First-principles data

Compound	Case	Theory	Remark	Result
CH<sub>3</sub>C(C)O(ads) on Pt(111)	-	optB88-vdW//rev-vdW-DF2	the same calculation in rev-vdW-DF2 missed its lab check	ΔE<sub>f</sub> (vs. CH<sub>4</sub>(g), H<sub>2</sub>O(g), H<sub>2</sub>(g)) 2.99 eV
BHF(ads) on Ir(100)	-	RPBE//rev-vdW-DF2	the same calculation in rev-vdW-DF2 missed its lab check; some starts fell apart, so it may be short-lived	ΔE<sub>f</sub> (vs. BH<sub>3</sub>(g), HF(g), H<sub>2</sub>(g)) -2.05 eV
V_Si near the HfO<sub>2</sub>/Si(001) interface	1.6 Å into the Si from interface 2, the lower (001) face of Si against HfO2, at a site bonded to 4 Si, Fermi level at the VBM of Si, against Si	HSE06 hybrid DFT	one site in one model; the defect moves or rebonds away from this site; includes a wider rearrangement of the stack; not converged with the cell's size; not checked against measurements	defect formation energy in charge state +2 1.13 eV; defect formation energy in charge state +1 1.47 eV
vacant Ga site near the interface of pseudomorphic Al<sub>0.5</sub>Ga<sub>0.5</sub>N on GaN(0001)	3.5 Å into the Al0.5Ga0.5N from interface 2, the N face, (000-1), of GaN against Al0.5Ga0.5N, at a site bonded to 4 N, Fermi level at the VBM of GaN, against α-Ga	r2SCAN meta-GGA	one site in one model; a broken-symmetry spin state; not checked against measurements	defect formation energy in charge state +1 7.58 eV
Al(dmap) adsorbed on Al/Cu-terminated η2-CuAl(001) (axes b < c < a)	dmap: 1-dimethylamino-2-propoxide	RPBE//rev-vdW-DF2	the same calculation in rev-vdW-DF2 missed its lab check	reaction energy of formation from solid aluminum and the gases CH<sub>4</sub>, H<sub>2</sub>O, NH<sub>3</sub> and H<sub>2</sub> 4.34 eV
Rh(100) surface with adsorbed Rh(cyclo[CCHCHCHCH])(CH<sub>2</sub>CHCHCH<sub>2</sub>)	-	optB88-vdW//rev-vdW-DF2	the same calculation in rev-vdW-DF2 missed its lab check; an adsorbate's ring lies on the surface, and has nearly left its metal	formation energy with Rh(s), CH<sub>4</sub>(g) and H<sub>2</sub>(g) as reference states 6.86 eV
V_Ge near the SiO<sub>2</sub>/Ge(001) interface	4-fold Ge-coordinated site in Ge, 3.4 Å away from interface 1, E<sub>F</sub> = E<sub>V</sub>(Ge), μ from elemental Ge	r2SCAN meta-GGA	one site in one model; a nearby site is lower; a lower state of another sort isn't counted; not converged with the cell's size; not checked against measurements	defect formation energy in charge state 0 3.04 eV
Hf(HN(CH3)2)(N(CH3)2)3N adsorbed on Hf/N-terminated HfN(100)	-	r2SCAN+rVV10//rev-vdW-DF2	the same calculation in rev-vdW-DF2 missed its lab check	formation energy relative to Hf(s), CH<sub>4</sub>(g), NH<sub>3</sub>(g) and H<sub>2</sub>(g) 1.29 eV
interstitially incorporated O<sub>2</sub> molecule in amorphous indium-gallium oxide (In:Ga molar ratio of 3:1)	mean over positions adjacent to cavities, electron chemical potential at the CBM, measured from O<sub>2</sub> gas	DD-PBE0	a learned potential made the glass; not checked against measurements, and a related check on crystals missed; without dispersion	formation energy in charge state 0 1.49 eV; formation energy in charge state -1 0.59 eV; formation energy in charge state -2 0.13 eV
H-occupied O vacancy in amorphous In-W oxide with In:W = 5:1	site-averaged, E<sub>F</sub> at the CBM, relative to ½O<sub>2</sub> and ½H<sub>2</sub>	r2SCAN meta-GGA	a learned potential made the glass; not checked against measurements; single trapped electrons weren't searched, and may be lower in hybrids	formation energy in charge state +1 3.27 eV
Ta(CH<sub>3</sub>O)<sub>2</sub>(NH<sub>2</sub>) on N-terminated ε-TaN(10-11)	-	rev-vdW-DF2	this method missed its lab check	reaction energy of formation from solid tantalum and the gases CH<sub>4</sub>, H<sub>2</sub>O, NH<sub>3</sub> and H<sub>2</sub> -2.67 eV
NH2 adsorbed on Ru(0001) precovered with 5.9 Cl per nm²	1.02 nm² cell	r2SCAN+rVV10//rev-vdW-DF2	the same calculation in rev-vdW-DF2 missed its lab check on clean surfaces	formation energy ΔE<sub>f</sub> with respect to gaseous NH<sub>3</sub> and H<sub>2</sub> -0.54 eV; adsorption energy penalty vs. the clean surface (positive = weaker binding) 0.27 eV
CH<sub>3</sub>N(C)CHCH(O)N(CH<sub>2</sub>)CH<sub>3</sub>(ads) on Co(0001)	-	rev-vdW-DF2	this method missed its lab check	formation energy relative to CH<sub>4</sub>(g), NH<sub>3</sub>(g), H<sub>2</sub>O(g) and H<sub>2</sub>(g) 6.88 eV
Ni(CH2CHCH2)Cp adsorbed on Ni-terminated δ-Ni2Si(100) (axes b < a < c) precovered with 4.8 I per nm²	simulation cell of 1.05 nm² in the surface plane	RPBE//rev-vdW-DF2	the same calculation in rev-vdW-DF2 missed its lab check on clean surfaces	formation energy relative to gaseous Ni(CH2CHCH2)Cp 0.63 eV
AlH(CH<sub>3</sub>) adsorbed on Al-terminated RuAl(100) carrying 3.1 preadsorbed C5H5 per nm²	simulation cell of 1.61 nm² in the surface plane	RPBE//rev-vdW-DF2	the same calculation in rev-vdW-DF2 missed its lab check on clean surfaces	ΔE<sub>form</sub> with Al(s) and CH<sub>4</sub>(g) as reference states 0.93 eV
In_Hf point defect close to the interface of amorphous HfO<sub>2</sub> on amorphous In<sub>3</sub>GaZn<sub>2</sub>O<sub>8</sub>	5.6 Å deep into the amorphous HfO<sub>2</sub> from interface 2, 6-fold coordinated by O, Fermi level at a-In<sub>3</sub>GaZn<sub>2</sub>O<sub>8</sub> VBM, tetragonal In and hcp Hf as references	r2SCAN meta-GGA	one site in one model; not checked against measurements	defect formation energy in charge state +1 6.96 eV; defect formation energy in charge state 0 7.42 eV; defect formation energy in charge state -1 7.77 eV
Mo(NH<sub>3</sub>)I<sub>2</sub>/β-Mo<sub>2</sub>N(001) (mixed Mo/N termination)	-	optB88-vdW//rev-vdW-DF2	the same calculation in rev-vdW-DF2 missed its lab check; some starts fell apart, so it may be short-lived	formation energy relative to Mo(s), HI(g), NH<sub>3</sub>(g) and H<sub>2</sub>(g) -4.45 eV
interstitial O near the interface of amorphous Al2O3 on amorphous InGaZnO4	5.0 Å into the amorphous Al2O3 from interface 2, bonded to 1 O at charge +2, bonded to 3 Al at charge -2, Fermi level at the VBM of amorphous InGaZnO4, against O2 molecules	r2SCAN meta-GGA	one site in one model; not converged with the cell's size; its depth differs with its charge; not checked against measurements	defect formation energy in charge state -1 1.90 eV
SiHI<sub>2</sub>_ad on the CoSi(100) facet terminated by both Co and Si in the presence of 20.5 preadsorbed cobalt atoms per nm²	simulation cell of 1.17 nm² in the surface plane	optB88-vdW//rev-vdW-DF2	the same calculation in rev-vdW-DF2 missed its lab check on clean surfaces; an adsorbed state may be short-lived	ΔE<sub>f</sub> (vs. HI(g), SiH<sub>4</sub>(g), H<sub>2</sub>(g)) -3.82 eV; adsorption energy penalty vs. the clean surface (positive = weaker binding) -0.16 eV
near-interface V_As in a pseudomorphic In<sub>0.5</sub>Al<sub>0.5</sub>As/In<sub>0.5</sub>Ga<sub>0.5</sub>As(001) heterostructure	2.2 Å into the In0.5Al0.5As from interface 1, at a site bonded to 2 Al + 2 In, Fermi level at the VBM of In0.5Ga0.5As, against grey As	HSE06 hybrid DFT	one site in one model; the defect moves or rebonds away from this site; not converged with the cell's size; not checked against measurements	defect formation energy in charge state -3 6.45 eV
C on Si's site near the interface of nitrided SiO2 on the polar faces of 4H-SiC	1.9 Å into the amorphous SiO2 from interface 2, the C face, (000-1), of 4H-SiC against nitrided SiO2, at a site bonded to 4 O, Fermi level at the VBM of 4H-SiC, against graphite and Si	HSE06 hybrid DFT	one site in one model; not checked against measurements	defect formation energy in charge state +2 5.45 eV; defect formation energy in charge state +1 5.69 eV; defect formation energy in charge state 0 6.24 eV
an interstitial N2 molecule in amorphous In-Ga-Zn oxide (In:Ga:Zn = 1:1:4)	at a site beside a void where it rests at charge 0 as an N2 molecule, with N bonded to no metal, and N bonded to Zn at 2.46 Å, Fermi level at the conduction band minimum, against N2 gas	HSE06 (relaxed in HSE06)	a learned potential made the glass; not checked against measurements; without dispersion; one site in one model; includes a lasting rearrangement of the glass	formation energy in charge state 0 1.50 eV
interstitial hydrogen close to the interface of o-HfO<sub>2</sub>(100) with amorphous Al<sub>2</sub>O<sub>3</sub>	3.5 Å into the amorphous Al2O3 from interface 1, bonded to 1 O at charge +1, bonded to 2 Al at charge -1, Fermi level at the VBM of orthorhombic HfO2, against H2 molecules	HISS	one site in one model; not checked against measurements	defect formation energy in charge state 0 2.62 eV; defect formation energy in charge state -1 5.70 eV
adsorbed SiClCH₃ on Ni–Si-terminated NiSi(010) (lattice constants ordered b < a < c)	-	optB88-vdW//rev-vdW-DF2	the same calculation in rev-vdW-DF2 missed its lab check	formation energy relative to CH<sub>4</sub>(g), SiH<sub>4</sub>(g), HCl(g) and H<sub>2</sub>(g) -1.81 eV